Computed values

H2 coadsorbed with EtCp on Ru(0001) (EtCp preadsorbed at 1.3 nm⁻²), 1.59 nm² surface supercell by optB88-vdW//rev-vdW-DF2 (remark: the same calculation in rev-vdW-DF2 missed its lab check on clean surfaces; an adsorbed state may be short-lived; it may split as it lands; the clean surface's cell may differ in width) -> adsorption energy relative to that on the clean surface (positive = destabilized) 0.03 eV
amorphous SiO2 with 4.1 OH groups per square nanometer, reaction O-H* + (O)2MoCl3* → (O)3MoCl2* + HCl (later ligand exchange; following O-H* + MoCl5 → O-MoCl4* + HCl and then O-H* + O-MoCl4* → (O)2MoCl3* + HCl; the grafted Mo is bonded to two O of the surface), surface cell area 1.45 nm² by rev-vdW-DF2//r2SCAN+rVV10 (remark: not checked against measurements; one patch of a glass that a learned potential made) -> energy change of reaction, final state = separated products 0.91 eV, energy of reaction to the adsorbed products (desorption not included) 0.72 eV, desorption energy E_des (gaseous product) 0.19 eV
acetylacetone (enol) adsorbed on hydroxylated monoclinic HfO2(001), with 7.6 bridging OH per nm², intact molecule, surface coverage 0.95 nm^-2 by r2SCAN+rVV10 (remark: at best metastable, as a reacted form is lower in r2SCAN+rVV10) -> adsorbate net charge from Bader analysis -0.02 e, adsorption-induced change in vacuum level, ΔE_vac -0.94 eV
a-InGaZnO4 at a low density of 5.53 g/cm³, Zn atom (neighbours O at 1.89, 1.99, 2.03 and 2.12 Å; nearest metal Ga at 2.61 Å; 2.71 Å from the defect) at interstitial H (charge 0; as H on metal; nearest metals Zn at 1.7 Å, In at 2.4 Å, Zn at 2.7 Å, Zn at 3.0 Å and Zn at 3.8 Å) by LAK on r2SCAN geometries (remark: a learned potential made the glass; the structure isn't a minimum in HSE06; this form is never the stable one in HSE06) -> s-like net spin within the atom's PAW radius -0.003 electrons, p-orbital spin population in the atom's PAW sphere -0.003 electrons, local d spin magnetization in the PAW sphere 0.003 electrons
Si(111) slab with every first-layer Si terminated by a single CH3, B atom (in BF2; bonded to 2 F, and to C of the surface) of reacted BF3 (split into CH3BF2 (with CH3 from the slab, with no bond to the surface) and F (on Si)), adsorbed at a surface density of 0.87 × 10¹⁴ per cm² by r2SCAN on r2SCAN+rVV10 geometries (remark: other products may be lower; less sure, as electrons probably drifted into a level that the hole pulls down) -> Bader charge of B with the core hole (hole charge included) 1.55 e, extra electrons in the adsorbate's Bader volumes with the core hole relative to the ground state (overestimate of charge transfer) 1.21
aqueous conversion of [Fe(C2H4O7P2)(H2O)4]²⁻ (octahedral, quintet, ligand bound by 2 phosphoryl O, protonated at alcohol O) to [Fe(C2H5O7P2)(OH)(H2O)]²⁻ (tetrahedral, quintet, ligand bound by 2 phosphoryl O, protonated at alcohol O and phosphoryl O), balanced by liquid water; ligand, in any protonation state: 1-hydroxyethane-1,1-diphosphonate by LC-ωPBE-D3(BJ)/SMD//B3LYP-D4 with no outer waters (remark: not checked against measurements) -> standard Gibbs energy difference (products − reactants) at 25 °C -7.9 kJ/mol
reaction Rh(C2H4)2(Cp)* + O* → Rh(cyclo[CCHCHCHCH])(C2H4)2* + OH* on Rh(111) by r2SCAN+rVV10//rev-vdW-DF2 (remark: this method puts whole depositions too far uphill; the slab's lower magnetic state isn't used) -> ΔrE for separately adsorbed species -1.67 eV
3C-carborundum, Au_Si defect, neutral defect with 3 unpaired electrons, concentration 1 × 10²⁰ cm⁻³ by PBEsol (partly with r2SCAN force constants) + T-matrix and Boltzmann transport (remark: the same calculation in r2SCAN missed its lab check; leaves out scattering by the defect's spin or reorientation; from a small supercell, whose images affect the defect strongly) -> avg. phonon-defect relaxation rate 1/τ_def (f = 2 THz) 11 ns⁻¹, avg. phonon-defect relaxation rate 1/τ_def (f = 3 THz) 1100 ns⁻¹, avg. phonon-defect relaxation rate 1/τ_def (f = 4 THz) 68 ns⁻¹, avg. phonon-defect relaxation rate 1/τ_def (f = 6 THz) 39 ns⁻¹, avg. phonon-defect relaxation rate 1/τ_def (f = 8 THz) 80 ns⁻¹, avg. phonon-defect relaxation rate 1/τ_def (f = 12 THz) 110 ns⁻¹
Ar–Ar pair (neutral atoms, isolated), lowest electronic state found, head-on collision, vs. center-of-mass energy by scalar-relativistic Hartree-Fock (remark: the same calculation in r2SCAN missed its lab check on noble gases' repulsion below 80 eV) -> closest-approach distance at 1 eV 2.496 Å, closest-approach distance at 3 eV 2.167 Å, closest-approach distance at 10 eV 1.788 Å, closest-approach distance at 30 eV 1.391 Å, closest-approach distance at 100 eV 0.997 Å, closest-approach distance at 300 eV 0.721 Å
molybdenum (Im-3m, cubic), free-standing 0.63 nm thick (100) film, thickness: 4 atomic layers, top-side adsorbate: ordered Cl at 10.1 atoms/nm², temperature: 300 K, transport direction: [001] by DFT-r2SCAN (remark: not checked against measurements; the adsorbed atoms are so close that they probably repel and overlap) -> ballistic electrical conductance per unit transverse length 5.05 G₀/nm, ballistic conductance per unit cross-sectional area 0.620 ×10¹⁵ S/m², ballistic conductance per unit area relative to bulk 0.504, electrical conductivity normalized to the bulk value for the same constant relaxation time 0.293
amorphous Ga-Zn mixed oxide with a molar Ga-to-Zn ratio of 1:5, O atom (neighbours Ga at 1.77 Å (which has 3 O), Zn at 1.96 Å (4 O), Zn at 2.02 Å (4 O); 1.86 Å from the defect) at an O vacancy (charge +2; the missing O was bonded to 1 Ga and 2 Zn; nearest metals Zn at 2.0 Å, Ga at 2.0 Å, Zn at 2.5 Å, Zn at 3.2 Å and Ga at 3.2 Å) by DFT-r2SCAN (remark: not checked against measurements; a learned potential made the glass; without the cell's charged background, about 0.2 eV higher per unit of positive charge; with the core hole its sign may differ) -> initial-state O 1s core-level shift (CLS) from the mean O binding energy in the defect-free film 0.67 eV, initial-state oxygen 1s core-electron binding energy minus that of the same atom without the defect 0.94 eV
N dangling bond (backed by three Ga) near the interface of Al2O3 on GaN(0001), 1.1 Å into the GaN from interface 2, the N face, (000-1), of GaN against Al2O3, total charge +1, reaction: among the atoms of N-H + H on an anion, a step that breaks N-H and O-H and forms N-H, Al-O and O-H by HISS (remark: one path at one site in one model; not checked against measurements) -> final-state energy minus the summed energies of the lone neutral dangling bond, gas-phase H2 and a hole at the GaN valence band edge -5.28 eV
a-Si3N4 with 4.3 NH2/nm² and 4.3 NH/nm², reaction [C5H7O2]* + HfCl4 → Cl* + [C5H7O2]HfCl3 at a full inhibitor layer of acetylacetone (enol) (bound by Hacac + NH2* → C5H7O2* + NH3; 3.4 per nm²), less one molecule per cell,, A = 1.16 nm², P = 10 Pa by transition-state theory on HSE06-D3(BJ)//r2SCAN+rVV10 (remark: not checked against measurements; an unconfirmed saddle; its edge-sharing tetrahedra may be unusually reactive; one patch of a glass that a learned potential made; the separated products may be too high; the slab has a lower form; with estimated vibrations) -> log₁₀ of the net reaction rate per surface site (s⁻¹) at 150 °C, side reactions ignored -12.5, log₁₀ of the net reaction rate per surface site (s⁻¹) at 250 °C, side reactions ignored -7.9, log₁₀ of the net reaction rate per surface site (s⁻¹) at 350 °C, side reactions ignored -6.6
bare cobalt(0001), MoO2Cl2 adsorbed on a full inhibitor layer of aniline (bound by aniline → C6H6N* + ½ H2; 2.0 per nm²), less one molecule per cell,, 1.47 nm² surface unit cell by optB88-vdW//r2SCAN+rVV10 (remark: not checked against measurements) -> energy change on adsorption of the intact molecule (negative if bound) -2.71 eV
exchange reaction NbF5(g) + TiCl4(g) → NbClF4(g) + TiCl3F(g) by collision-limit rate theory on CCSD(T)//ωB97X-D3(BJ) (remark: not checked against measurements; no saddle was found, and the real rate may be far lower; one step's saddle wasn't found in DFT) -> log10 of the upper-bound bimolecular rate constant in cm³/(molecule·s) at 100 °C (high-pressure limit) -10.3, log10 of the upper-bound bimolecular rate constant in cm³/(molecule·s) at 200 °C (high-pressure limit) -10.0, log10 of the upper-bound bimolecular rate constant in cm³/(molecule·s) at 300 °C (high-pressure limit) -9.8, log10 of the upper-bound bimolecular rate constant in cm³/(molecule·s) at 400 °C (high-pressure limit) -9.7
the gas-phase dissociative electron attachment e⁻ + Sn(tBu)(NMe2) → Sn(NMe2)⁻ + tBu by ωB97M-V//ωB97X-D3(BJ) (remark: not checked against measurements) -> thermochemical threshold at 0 K 1.28 eV
H2O* + I* → HI* + OH* on Si-terminated RhSi(011) (MnP-type, b < a < c) by harmonic transition-state theory on optB88-vdW//rev-vdW-DF2 (remark: the same calculation in rev-vdW-DF2 missed its lab check on barriers; the saddle is mainly another motion than the bond's breaking) -> log10 of the site-normalized backward rate constant in s⁻¹ at unit coverages, 300 °C 11.3
bare copper(111), full inhibitor layer of pyridine (bound by pyridine → C5H4N* + ½ H2), 1.48 nm² supercell, coverage of 4.7 molecules/nm² by r2SCAN+rVV10 (remark: this method missed its lab check on layers' densities and losses; the full layer is unfavourable at 200 °C and 100 Pa) -> average reaction energy per molecule -0.34 eV, adsorption reaction energy of the weakest-bound molecule in the layer (negative = exothermic) -0.23 eV
amorphous Ga-Zn mixed oxide with a molar Ga-to-Zn ratio of 1:2, Zn atom (neighbours O at 1.89, 1.95, 1.97 and 2.08 Å; nearest metal Ga at 3.04 Å; 4.85 Å from the defect) at an O vacancy (charge +1; the missing O was bonded to 2 Ga and 2 Zn; nearest metals Ga at 1.7 Å, Zn at 2.4 Å, Zn at 2.7 Å, Ga at 2.9 Å and Zn at 3.3 Å) by HSE06 on r2SCAN geometries (remark: a learned potential made the glass; it may ionize in a larger cell; this form is never the stable one in HSE06) -> s-like net spin within the atom's PAW radius 0.003 electrons, p-orbital spin population in the atom's PAW sphere 0.002 electrons, local d spin magnetization in the PAW sphere 0.001 electrons